* HfV2SnS8 [P2/m], spins alternating (001) planes: rev-vdW-DF2 net spin moment 0.01 μ_B/atom
* FeLiMgO3 [Imm2, no. 44], -1.5% uniaxial strain along [001]: LDA+U net spin moment 0.00 μ_B/atom
* CsFeLiS2 [Cmme, no. 67], spins parallel: TASK net spin moment 0.80 μ_B/atom
* Mn3Pb3Se5Te [P3m1, no. 156]: HSE06 net spin moment 1.25 μ_B/atom
* Sc2IrCo [P4/mmm]: N12 net spin moment 0.06 μ_B/atom
* Mn3PdTi4 [P4/mmm, no. 123], -0.8% uniaxial strain along [110]: PBEsol net spin moment 0.05 μ_B/atom
* Co4CuTi [F-43m, no. 216]: rev-vdW-DF2 net spin moment 0.64 μ_B/atom
* C10H6Br2CuI4N2 [P-1, no. 2]: r2SCAN net spin moment 0.04 μ_B/atom